DFT results

Within r2SCAN, HfS3 (P2_1/m) (temperature: 600, doping: 21) is found to have an inertial (conductivity) effective mass at 10²¹ electrons/cm³ and 600 K of 0.72 m₀, an electron complexity factor at 600 K and n = 10²¹ cm⁻³ of 3.2, a maximum n-type power factor along the best axis at 600 K (τ = 10 fs) of 82.0 μW/(cm K²), a conductivity mass for p-type doping of 10²¹ cm⁻³ at 600 K of 1.58 m₀, a p-type Fermi surface complexity factor Nv*K* (10²¹ cm⁻³, 600 K) of 2.3 and a maximum p-type power factor along the best axis at 600 K (τ = 10 fs) of 85.0 μW/(cm K²). In2HfCl6 (Fm-3m) (temperature: 600, doping: 21) was studied in r2SCAN, where its inertial (conductivity) effective mass at 10²¹ electrons/cm³ and 600 K equals 2.38 m₀, its electron complexity factor at 600 K and n = 10²¹ cm⁻³ equals 2.7, its maximum n-type power factor along the best axis at 600 K (τ = 10 fs) equals 45.4 μW/(cm K²), its conductivity mass for p-type doping of 10²¹ cm⁻³ at 600 K equals 1.16 m₀, its p-type Fermi surface complexity factor Nv*K* (10²¹ cm⁻³, 600 K) equals 2.0 and its maximum p-type power factor along the best axis at 600 K (τ = 10 fs) equals 29.7 μW/(cm K²). ScCl3 (R-3) (temperature: 600, doping: 21) was studied in r2SCAN, where its inertial (conductivity) effective mass at 10²¹ electrons/cm³ and 600 K equals 7.25 m₀, its electron complexity factor at 600 K and n = 10²¹ cm⁻³ equals 1.0, its maximum n-type power factor along the best axis at 600 K (τ = 10 fs) equals 35.4 μW/(cm K²), its conductivity mass for p-type doping of 10²¹ cm⁻³ at 600 K equals 3.78 m₀, its p-type Fermi surface complexity factor Nv*K* (10²¹ cm⁻³, 600 K) equals 0.8 and its maximum p-type power factor along the best axis at 600 K (τ = 10 fs) equals 25.6 μW/(cm K²). YAlH6 (R-3m) (temperature: 600, doping: 21) was studied in r2SCAN, where its inertial (conductivity) effective mass at 10²¹ electrons/cm³ and 600 K equals 0.45 m₀, its electron complexity factor at 600 K and n = 10²¹ cm⁻³ equals 6.3, its maximum n-type power factor along the best axis at 600 K (τ = 10 fs) equals 55.8 μW/(cm K²), its conductivity mass for p-type doping of 10²¹ cm⁻³ at 600 K equals 0.77 m₀, its p-type Fermi surface complexity factor Nv*K* (10²¹ cm⁻³, 600 K) equals 9.5 and its maximum p-type power factor along the best axis at 600 K (τ = 10 fs) equals 152.3 μW/(cm K²). Within r2SCAN, RbNbCl6 (F-43m) (temperature: 600, doping: 21) is found to have an inertial (conductivity) effective mass at 10²¹ electrons/cm³ and 600 K of 3.38 m₀, an electron complexity factor at 600 K and n = 10²¹ cm⁻³ of 1.5, a maximum n-type power factor along the best axis at 600 K (τ = 10 fs) of 30.5 μW/(cm K²), a conductivity mass for p-type doping of 10²¹ cm⁻³ at 600 K of 2.72 m₀, a p-type Fermi surface complexity factor Nv*K* (10²¹ cm⁻³, 600 K) of 2.3 and a maximum p-type power factor along the best axis at 600 K (τ = 10 fs) of 40.2 μW/(cm K²). KNbCl6 (I-4) (temperature: 600, doping: 21) was studied in r2SCAN, where its inertial (conductivity) effective mass at 10²¹ electrons/cm³ and 600 K equals 4.29 m₀, its electron complexity factor at 600 K and n = 10²¹ cm⁻³ equals 1.1, its maximum n-type power factor along the best axis at 600 K (τ = 10 fs) equals 29.8 μW/(cm K²), its conductivity mass for p-type doping of 10²¹ cm⁻³ at 600 K equals 5.68 m₀, its p-type Fermi surface complexity factor Nv*K* (10²¹ cm⁻³, 600 K) equals 0.9 and its maximum p-type power factor along the best axis at 600 K (τ = 10 fs) equals 30.1 μW/(cm K²). Within r2SCAN, Li3TlTiSe4 (P-43m) (temperature: 600, doping: 21) is found to have an inertial (conductivity) effective mass at 10²¹ electrons/cm³ and 600 K of 2.20 m₀, an electron complexity factor at 600 K and n = 10²¹ cm⁻³ of 1.2, a maximum n-type power factor along the best axis at 600 K (τ = 10 fs) of 23.2 μW/(cm K²), a conductivity mass for p-type doping of 10²¹ cm⁻³ at 600 K of 3.20 m₀, a p-type Fermi surface complexity factor Nv*K* (10²¹ cm⁻³, 600 K) of 1.5 and a maximum p-type power factor along the best axis at 600 K (τ = 10 fs) of 29.2 μW/(cm K²).